Simulation summary

[LC-ωPBE-D3(BJ)/SMD//B3LYP-D4] Ge-Si bond oxidation in an aqueous medium with H2SO5 as the oxidizing agent (SiGe represented by a GeH(SiH3)2-SiH3 cluster), 3 further explicit waters, etchant at 1 mol/L, its parts already together, one-step oxidation (remark: this method missed its lab check; ωB97M-V's barriers for Ge and SiGe are far above those from measured etch rates): Gibbs energy of activation at 25 °C taken as the largest increase from the reactants or any preceding minimum = 151.2 kJ/mol, log₁₀(k_TST/s⁻¹) per bond (25 °C, [preassociated etchant] = 1 M) = -13.7
[ωB97M-V/SMD//B3LYP-D4] cleavage of Hf–O in Hf(OH)3–OAl(OH)2(H2O) by H2O2 (aq., O–O intact), doped or mixed HfO2 cluster model, 3 further explicit waters, etchant at 1 mol/L, an alternative to the lowest path found, a path on which the metal first binds the new group (remark: this method missed its lab check; the metal has fewer neighbors than in many solids, so may react far more easily than its film; the metal may hold too few waters; ωB97M-V's barriers on metals are below measured ones; forms with a further bridge, which can be much lower, were left out): Gibbs energy of activation at 25 °C taken as the largest increase from the reactants or any preceding minimum = 52.6 kJ/mol
[ωB97M-V/C-PCM//B3LYP-D4] HF/H3O⁺ attack on the Si-N bond of SiF2-NH in the cyclic Si3N4 model cluster SiF2NH(SiH2NH) in aqueous solution, 3 further explicit waters, etchant at 1 mol/L, its parts already together, an alternative to the lowest path found, associative path (remark: this method missed its lab check; a structure keeps a stray imaginary mode; ωB97M-V's Si-N barriers are far below those from measured etch rates): Gibbs energy of activation at 25 °C taken as the largest increase from the reactants or any preceding minimum = 25.2 kJ/mol
[PBE0-D3(BJ)/SMD//B3LYP-D4] aqueous cleavage of the Si-H bond of Si(OSiH3)2(SiH3)-H (a cluster model of silicon's native oxide) by acid hydrolysis with H3O⁺, 3 further explicit waters, etchant at 1 mol/L, direct path with no adduct (remark: this method missed its lab check; probably too high, as the hydronium must stay beside the bond): Gibbs energy of activation at 25 °C taken as the largest increase from the reactants or any preceding minimum = 115.3 kJ/mol, log10 k (Eyring, per bond, k in s⁻¹, 25 °C, 1 M etchant) = -7.4